monoclinic HfO2(-111), bare, reaction TaCl5 → TaCl4* + Cl* (dissociative adsorption), periodic cell with a 1.31 nm² cross section / r2SCAN+rVV10 / change in the supercell dipole normal to the surface (positive outward), products adsorbed vs. before the step -0.62 e Å
α-quartz SiO2, S–Hf complex (S_O–Hf_Si), charge 0, atom: Hf with 3 O at 1.92 Å and 1 S at 2.37 Å, part of the defect / r2SCAN ΔSCF (remark: such values missed their lab check, which had only other elements; the frozen core may make Hf's shifts 10 to 20% too large) / Hf 4f core-level binding energy shift relative to substitutional Hf on the Si site in charge state 0 -0.18 eV / initial-state contribution to the Hf 4f core-level shift relative to substitutional Hf on the Si site in charge state 0 0.15 eV / final-state contribution to the Hf 4f core-level shift relative to Hf on the Si site in charge state 0 -0.33 eV
low-density amorphous InGaZnO4 (5.53 g/cm³), O atom (bonded to 2 In and 2 Zn; to 2 In and 1 Zn without the defect; 3.70 Å from the defect) at interstitial H (charge +1; as a hydroxyl; nearest metals Ga at 2.3 Å, Zn at 2.3 Å, Zn at 2.7 Å, Ga at 2.8 Å and In at 3.0 Å) / LAK on r2SCAN geometries (remark: such values missed their lab check; a learned potential made the glass) / ¹⁷O quadrupole coupling constant (C_Q) -1.77 MHz
hydrogenated amorphous silicon, with 10% H (modelled as H12Si108), reaction Si-H + HCl → Si-Cl + H2 of one molecule with one Si-H bond, at one 1.49 Å bond picked as typical, with the attacked Si bonded to 2 H and 2 Si, and the leaving H to 1 Si / PBE0-D3(BJ) on r2SCAN+rVV10 geometries (remark: barely checked against measurements; a learned potential made the glass; some cells of the glass have a lower form; probably about 0.2 eV too low, to judge by coupled cluster on molecules) / ΔE‡ (relative to the separated gas molecule and glass) 1.43 eV